Calculated properties

At the r2SCAN level, monoclinic K2HfF4BrCl (Cm) shows a volume of 21.6 Å³ per atom.
At the r2SCAN level, monoclinic Ba2LaTaO6 (C2/m) (biaxial ε∥ = -3%, (001) plane) shows an energy relative to the unstrained cell of 16.98 meV/atom and a mean in-plane stress, positive in tension of -5.722 GPa.
At the PBEsol+DMFT level, tetragonal NiCoS2 (P-4m2) shows a largest lasting moment of a d shell in the paramagnet of 0.514 μB, a largest instantaneous moment of a d shell of 1.617 μB and a mass enhancement of the quasiparticles of 1.533.
At the HSE06 level, orthorhombic Ta2Mo3W (Cmmm) shows a density of states within about 0.4 eV of the Fermi level of 0.427 states/eV per atom, a highest zone-centre vibration of the computed cell of 253.5 cm⁻¹ and an energy of mixing from Ta5W and Mo5W in the Cmmm structure of -163.5 meV/atom.
According to r2SCAN+D3(BJ), monoclinic Bi6S2Se2Te5 (C2/m) has an energy of formation of -0.34 eV per atom.
At the HISS level, tetragonal Au2In3Ag (P-4m2) shows a density of states within about 0.2 eV of the Fermi level of 0.306 states/eV per atom.
At the r2SCAN level, trigonal LaAl2Si2 (P-3m1) shows a volume of 21.7 Å³ per atom.
At the HSE06 level, rhombohedral Pt3Si2 (R-3m) shows a density of states within about 0.2 eV of the Fermi level of 0.412 states/eV per atom.